Computed values

1. formation of the loosely bound complex GeH(NH3)⁻ and a free H atom by DEA to GeH2(NH3) in the gas phase: B2GP-PLYP-D3(BJ)//ωB97X-D3(BJ) (remark: not checked against measurements) thermochemical threshold at 0 K 2.46 eV
2. CH2CNH_ads → CH2CN_ads + H_ads on silicon-terminated NiSi2(111): r2SCAN+rVV10//rev-vdW-DF2 (remark: the same calculation in rev-vdW-DF2 missed its lab check) reaction barrier measured from the adsorbed reactant 1.70 eV, apparent activation energy relative to the gas-phase reactant -0.55 eV
3. Si vacancy near the interface of SiO2 on the polar faces of 4H-SiC (model 4), 3.8 Å into the 4H-SiC from interface 2, the C face, (000-1), of 4H-SiC against SiO2, at a site bonded to 4 C: HISS (remark: one site in one model; the same calculation in HSE06 missed its lab check) (-1/-2) charge transition level above the VBM of 4H-SiC 2.74 eV, (-2/-3) charge transition level above the VBM of 4H-SiC 3.22 eV
4. gaseous IrCl(NH2), name: amidochloroiridium: ωB97M-V//ωB97X-D3(BJ) (remark: a ground state's spin is unsure) E(cation, optimized) − E(cation, neutral geometry) -0.17 eV
5. the gas-phase dissociative ionization e⁻ + MnCl3 → MnCl2 + Cl⁺ + 2 e⁻: B2GP-PLYP-D3(BJ)//ωB97X-D3(BJ) (remark: not checked against measurements) thermochemical threshold at 0 K 14.37 eV
6. t-HfO2:Gd (P42/nmc) with 6.25% Gd on the cation sublattice and 1.56% charge-compensating V_O on the O sublattice, clamped to the polar phase's (111) plane at +3% biaxial strain, in its own lowest orientation, one quasi-random Hf30Gd2O63 cell: r2SCAN (remark: not checked against measurements; the tetragonal cell is distorted, and is tetragonal only on average) shortest pseudocubic lattice parameter 5.129 angstrom, intermediate axis length of the pseudocubic unit cell 5.138 angstrom, length of the longest pseudocubic cell edge 5.262 angstrom
7. step CoH* + H* ⟶ H2* + Co* on the mixed Co/Si-terminated CoSi(100) slab: r2SCAN+rVV10//rev-vdW-DF2 (remark: this method puts whole depositions too far uphill; the energy of spin polarization is rev-vdW-DF2's; the slab's lower magnetic state isn't used) energy change of the surface reaction, each species adsorbed on its own 0.24 eV
8. second intermediate (IM2) in the aqueous-phase, H2SO4-promoted hydrolysis of the Si-N bond of silicon nitride modeled as the cluster Si(NH2)3-NHSiH3, 3 further explicit waters, etchant at 1 mol/L, its parts already together, associative path; at this point: adduct: B3LYP-D4/C-PCM length of the Si–N bond to the leaving group 1.732 angstrom, internuclear separation R(Si–O) of the new bond 1.667 angstrom, bond angle between the newly attached and departing groups 119 deg
9. Ni2Si (Pnma), freestanding (010) thin film (t = 0.18 nm), 1 atomic layer: RPBE on rescaled r2SCAN geometries maximum magnetic moment per atomic site 0.53 μB, lowest signed atom-resolved magnetic moment (positive along the largest moment) -0.01 μB, sum of local magnetic moments per 6-atom cell 1.10 μB
10. the aqueous cleavage of the Si-O bond of SiF3-OSiH3 (a cluster model of SiO2) by water, 3 further explicit waters, in pure water, associative path: DLPNO-CCSD(T)/CBS//B3LYP-D4 plus ωB97M-V/SMD solvation (remark: this method missed its lab check; in ωB97M-V/SMD it lies below a neighboring minimum, so is no barrier from that side) G(TS2) − G(separated reactants) for H transfer at 25 °C 21.4 kJ mol⁻¹
11. clean (0001) facet of α-phase Al2O3, ordered monolayer of the phosphonic acid C8H19O3P (R-PO(OH)2 → RPO3H* + H*, R = octyl, H* on a surface anion): optB88-vdW on rev-vdW-DF2 geometries (remark: not checked against measurements; a small difference, which magnifies errors; at one density or more, protons moved, so the layer isn't quite the equation's product; at one density or more, includes a rearrangement of the surface) reaction energy per additional molecule as coverage goes from 2.56 to 3.41 nm⁻² (negative if favourable) -2.5 eV, reaction energy per additional molecule as coverage goes from 3.41 to 5.11 nm⁻² (negative if favourable) -4.2 eV
12. adjacent S vacancies on opposite sides of the layer in free-standing monolayer 1T-PtS2: rev-vdW-DF2 ground-state charge for electron chemical potential at midgap 0.00 e